Calculated properties

1. silicon-I, interstitial Mg (Mg_i) diffusion, path: the lowest for long-range travel, charge +2: DFT (r2SCAN) (remark: this method missed its lab check) migration barrier at a hydrostatic volumetric strain of -1.5% 1.129 eV, migration barrier at a hydrostatic volumetric strain of +1.5% 1.044 eV, Em at -2% biaxial (001) in-plane strain, most favourable orientation 1.153 eV, Em at +2% biaxial (001) in-plane strain, most favourable orientation 1.011 eV, minimum hopping barrier among orientations at ε = -1% under uniaxial stress σ ∥ [110] 1.076 eV, minimum hopping barrier among orientations at ε = +1% under uniaxial stress σ ∥ [110] 1.045 eV